First-principles data

an isolated pair of neutral Sc atoms, lowest electronic state found, relative to the separate atoms
functional: scalar-relativistic LDA
remark: not checked against measurements
interaction energy (0.2 Å apart): 8464.2 eV
interaction energy (0.25 Å apart): 5359.6 eV
interaction energy (0.3 Å apart): 3519.1 eV
interaction energy (0.35 Å apart): 2397.3 eV
interaction energy (0.4 Å apart): 1676.5 eV
interaction energy (0.45 Å apart): 1207.1 eV

isolated system of one neutral xenon atom and one neutral lanthanum atom, lowest electronic state found, relative to the separate atoms
functional: scalar-relativistic PBE0
remark: not checked against measurements
interaction energy (2.4 Å apart): 3.214 eV
interaction energy (2.6 Å apart): 1.526 eV
interaction energy (2.8 Å apart): 0.691 eV
interaction energy (3 Å apart): 0.299 eV
interaction energy (3.25 Å apart): 0.104 eV
interaction energy (3.5 Å apart): 0.039 eV

an isolated pair of neutral Cl and Cu atoms, lowest electronic state found, relative to the separate atoms
functional: scalar-relativistic Hartree-Fock
remark: not checked against measurements
interaction energy (1.1 Å apart): 39.91 eV
interaction energy (1.2 Å apart): 25.34 eV
interaction energy (1.3 Å apart): 15.56 eV
interaction energy (1.4 Å apart): 8.996 eV
interaction energy (1.5 Å apart): 4.629 eV
interaction energy (1.6 Å apart): 1.773 eV

isolated system of one neutral carbon atom and one neutral lanthanum atom, lowest electronic state found, relative to the separate atoms
functional: scalar-relativistic CCSD(T)
remark: not checked against measurements
interaction energy (0.5 Å apart): 691.6 eV
interaction energy (0.6 Å apart): 394.6 eV
interaction energy (0.7 Å apart): 239.2 eV
interaction energy (0.8 Å apart): 150.6 eV
interaction energy (0.9 Å apart): 94.61 eV
interaction energy (1 Å apart): 57.87 eV

isolated system of one neutral sulfur atom and one neutral tin atom, lowest electronic state found, relative to the separate atoms
functional: scalar-relativistic CCSD(T)
remark: not checked against measurements
interaction energy (0.25 Å apart): 8467.9 eV
interaction energy (0.3 Å apart): 5655.7 eV
interaction energy (0.35 Å apart): 3892.7 eV
interaction energy (0.4 Å apart): 2730.5 eV
interaction energy (0.45 Å apart): 1974.1 eV
interaction energy (0.5 Å apart): 1467.4 eV

isolated system of one neutral helium atom and one neutral aluminum atom, lowest electronic state found, relative to the separate atoms
functional: scalar-relativistic MP2
remark: not checked against measurements
interaction energy (2 Å apart): 0.505 eV
interaction energy (2.2 Å apart): 0.298 eV
interaction energy (2.4 Å apart): 0.168 eV
interaction energy (2.6 Å apart): 0.090 eV
interaction energy (2.8 Å apart): 0.045 eV

an isolated pair of neutral Na and P atoms, lowest electronic state found, relative to the separate atoms
functional: scalar-relativistic r2SCAN
remark: not checked against measurements
interaction energy (1.4 Å apart): 10.26 eV
interaction energy (1.5 Å apart): 7.605 eV
interaction energy (1.6 Å apart): 5.490 eV
interaction energy (1.8 Å apart): 2.258 eV
interaction energy (2 Å apart): 0.494 eV
interaction energy (2.2 Å apart): -0.663 eV

an isolated pair of neutral Ca and V atoms, lowest electronic state found, relative to the separate atoms
functional: scalar-relativistic PBE0
remark: not checked against measurements
interaction energy (0.5 Å apart): 917.3 eV
interaction energy (0.6 Å apart): 536.8 eV
interaction energy (0.7 Å apart): 306.5 eV
interaction energy (0.8 Å apart): 179.7 eV
interaction energy (0.9 Å apart): 113.7 eV
interaction energy (1 Å apart): 74.32 eV

isolated system of one neutral strontium atom and one neutral silver atom, lowest electronic state found, relative to the separate atoms
functional: scalar-relativistic CCSD(T)
remark: not checked against measurements
interaction energy (1.6 Å apart): 16.20 eV
interaction energy (1.8 Å apart): 7.155 eV
interaction energy (2 Å apart): 2.921 eV
interaction energy (2.2 Å apart): 0.798 eV
interaction energy (2.4 Å apart): -0.307 eV
interaction energy (2.6 Å apart): -0.860 eV

isolated system of one neutral helium atom and one neutral hafnium atom, lowest electronic state found, relative to the separate atoms
functional: scalar-relativistic MP2
remark: not checked against measurements
interaction energy (0.35 Å apart): 654.6 eV
interaction energy (0.4 Å apart): 462.3 eV
interaction energy (0.45 Å apart): 333.1 eV
interaction energy (0.5 Å apart): 243.9 eV

isolated system of one neutral carbon atom and one neutral tantalum atom, lowest electronic state found, relative to the separate atoms
functional: scalar-relativistic MP2
remark: not checked against measurements; lacks spin-orbit coupling, which matters here
interaction energy (1.4 Å apart): -2.216 eV
interaction energy (1.5 Å apart): -4.519 eV

isolated system of one neutral tin atom and one neutral hafnium atom, lowest electronic state found, relative to the separate atoms
functional: scalar-relativistic CCSD(T)
remark: not checked against measurements; lacks spin-orbit coupling, which matters here
interaction energy (1.8 Å apart): 8.627 eV
interaction energy (2 Å apart): 2.192 eV
interaction energy (2.2 Å apart): -0.808 eV
interaction energy (2.4 Å apart): -2.008 eV

isolated system of one neutral tin atom and one neutral rhenium atom, lowest electronic state found, relative to the separate atoms
functional: scalar-relativistic LDA
remark: not checked against measurements; lacks spin-orbit coupling, which matters here
interaction energy (1.8 Å apart): 5.925 eV
interaction energy (2 Å apart): -0.365 eV
interaction energy (2.2 Å apart): -2.919 eV
interaction energy (2.4 Å apart): -3.611 eV

isolated system of one neutral sulfur atom and one neutral lanthanum atom, lowest electronic state found, relative to the separate atoms
functional: scalar-relativistic PBE0
remark: not checked against measurements
interaction energy (0.6 Å apart): 904.0 eV
interaction energy (0.7 Å apart): 542.4 eV
interaction energy (0.8 Å apart): 349.1 eV
interaction energy (0.9 Å apart): 235.9 eV
interaction energy (1 Å apart): 160.2 eV
interaction energy (1.1 Å apart): 108.5 eV

isolated system of one neutral carbon atom and one neutral sulfur atom, lowest electronic state found, relative to the separate atoms
functional: scalar-relativistic Hartree-Fock
remark: not checked against measurements
interaction energy (0.07 Å apart): 12355.9 eV
interaction energy (0.1 Å apart): 7323.3 eV
interaction energy (0.125 Å apart): 5153.7 eV
interaction energy (0.2 Å apart): 2325.7 eV
interaction energy (0.25 Å apart): 1516.9 eV
interaction energy (0.3 Å apart): 1022.2 eV

isolated system of one neutral chlorine atom and one neutral zirconium atom, lowest electronic state found, relative to the separate atoms
functional: scalar-relativistic LDA
remark: not checked against measurements
interaction energy (2 Å apart): -4.940 eV

an isolated pair of neutral He and Ta atoms, lowest electronic state found, relative to the separate atoms
functional: scalar-relativistic MP2
remark: not checked against measurements
interaction energy (0.35 Å apart): 662.3 eV
interaction energy (0.4 Å apart): 468.0 eV
interaction energy (0.45 Å apart): 337.4 eV
interaction energy (0.5 Å apart): 247.2 eV

isolated system of one neutral chromium atom and one neutral thallium atom, lowest electronic state found, relative to the separate atoms
functional: scalar-relativistic Hartree-Fock
remark: not checked against measurements; lacks spin-orbit coupling, which matters here
interaction energy (1 Å apart): 187.0 eV
interaction energy (1.1 Å apart): 125.7 eV
interaction energy (1.2 Å apart): 85.53 eV
interaction energy (1.3 Å apart): 58.14 eV
interaction energy (1.4 Å apart): 39.91 eV
interaction energy (1.5 Å apart): 27.55 eV

isolated system of one neutral carbon atom and one neutral rhodium atom, lowest electronic state found, relative to the separate atoms
functional: scalar-relativistic PBE0
remark: not checked against measurements
interaction energy (1 Å apart): 24.54 eV
interaction energy (1.1 Å apart): 10.40 eV
interaction energy (1.2 Å apart): 2.359 eV
interaction energy (1.3 Å apart): -2.136 eV
interaction energy (1.4 Å apart): -4.489 eV

isolated system of one neutral neon atom and one neutral chlorine atom, lowest electronic state found, relative to the separate atoms
functional: scalar-relativistic CCSD(T)
remark: not checked against measurements; less sure, as one determinant describes the pair poorly
interaction energy (0.35 Å apart): 1117.3 eV

isolated system of one neutral argon atom and one neutral titanium atom, lowest electronic state found, relative to the separate atoms
functional: scalar-relativistic LDA
remark: not checked against measurements
interaction energy (1.1 Å apart): 54.43 eV
interaction energy (1.2 Å apart): 36.86 eV
interaction energy (1.3 Å apart): 24.98 eV
interaction energy (1.4 Å apart): 16.82 eV
interaction energy (1.5 Å apart): 11.18 eV
interaction energy (1.6 Å apart): 7.304 eV

isolated system of one neutral nitrogen atom and one neutral mercury atom, lowest electronic state found, relative to the separate atoms
functional: scalar-relativistic r2SCAN
remark: not checked against measurements
interaction energy (1.1 Å apart): 38.39 eV
interaction energy (1.2 Å apart): 23.63 eV
interaction energy (1.3 Å apart): 14.40 eV
interaction energy (1.4 Å apart): 8.677 eV
interaction energy (1.5 Å apart): 5.201 eV
interaction energy (1.6 Å apart): 3.152 eV

isolated system of one neutral cobalt atom and one neutral indium atom, lowest electronic state found, relative to the separate atoms
functional: scalar-relativistic Hartree-Fock
remark: not checked against measurements
interaction energy (0.3 Å apart): 8360.7 eV
interaction energy (0.35 Å apart): 5634.5 eV
interaction energy (0.4 Å apart): 3924.5 eV
interaction energy (0.45 Å apart): 2833.7 eV
interaction energy (0.5 Å apart): 2060.9 eV
interaction energy (0.6 Å apart): 1086.9 eV

an isolated pair of neutral O and Zr atoms, lowest electronic state found, relative to the separate atoms
functional: scalar-relativistic PBE0
remark: not checked against measurements
interaction energy (0.15 Å apart): 10531.7 eV
interaction energy (0.2 Å apart): 6187.0 eV
interaction energy (0.25 Å apart): 3929.8 eV
interaction energy (0.3 Å apart): 2581.6 eV
interaction energy (0.35 Å apart): 1755.4 eV
interaction energy (0.4 Å apart): 1235.1 eV

isolated system of one neutral strontium atom and one neutral tungsten atom, lowest electronic state found, relative to the separate atoms
functional: scalar-relativistic r2SCAN
remark: not checked against measurements
interaction energy (0.35 Å apart): 9518.3 eV
interaction energy (0.4 Å apart): 6531.8 eV
interaction energy (0.45 Å apart): 4603.6 eV
interaction energy (0.5 Å apart): 3273.0 eV
interaction energy (0.6 Å apart): 1714.8 eV
interaction energy (0.7 Å apart): 974.1 eV

an isolated pair of neutral P and Ge atoms, lowest electronic state found, relative to the separate atoms
functional: scalar-relativistic MP2
remark: not checked against measurements
interaction energy (1.8 Å apart): -2.137 eV
interaction energy (2 Å apart): -3.072 eV

an isolated pair of neutral Ni and Hf atoms, lowest electronic state found, relative to the separate atoms
functional: scalar-relativistic CCSD(T)
remark: not checked against measurements; less sure, as one determinant describes the pair poorly
interaction energy (0.9 Å apart): 219.2 eV

isolated system of one neutral titanium atom and one neutral tellurium atom, lowest electronic state found, relative to the separate atoms
functional: scalar-relativistic PBE0
remark: not checked against measurements
interaction energy (1.2 Å apart): 77.00 eV
interaction energy (1.3 Å apart): 51.19 eV
interaction energy (1.4 Å apart): 34.07 eV
interaction energy (1.5 Å apart): 22.31 eV
interaction energy (1.6 Å apart): 13.90 eV
interaction energy (1.8 Å apart): 3.788 eV

isolated system of one neutral scandium atom and one neutral osmium atom, lowest electronic state found, relative to the separate atoms
functional: scalar-relativistic ωB97M-V
remark: not checked against measurements
interaction energy (0.7 Å apart): 655.2 eV
interaction energy (0.8 Å apart): 377.2 eV
interaction energy (0.9 Å apart): 220.7 eV

isolated system of one neutral technetium atom and one neutral lanthanum atom, lowest electronic state found, relative to the separate atoms
functional: scalar-relativistic MP2
remark: not checked against measurements; less sure, as one determinant describes the pair poorly
interaction energy (0.8 Å apart): 650.4 eV

an isolated pair of neutral Ge and As atoms, lowest electronic state found, relative to the separate atoms
functional: scalar-relativistic MP2
remark: not checked against measurements
interaction energy (0.7 Å apart): 543.7 eV
interaction energy (0.8 Å apart): 304.3 eV
interaction energy (0.9 Å apart): 177.6 eV
interaction energy (1 Å apart): 107.9 eV
interaction energy (1.1 Å apart): 67.32 eV
interaction energy (1.2 Å apart): 42.31 eV

isolated system of one neutral gallium atom and one neutral cesium atom, lowest electronic state found, relative to the separate atoms
functional: scalar-relativistic LDA
remark: not checked against measurements
interaction energy (0.7 Å apart): 801.8 eV
interaction energy (0.8 Å apart): 484.4 eV
interaction energy (0.9 Å apart): 296.5 eV
interaction energy (1 Å apart): 187.5 eV
interaction energy (1.1 Å apart): 122.9 eV
interaction energy (1.2 Å apart): 82.87 eV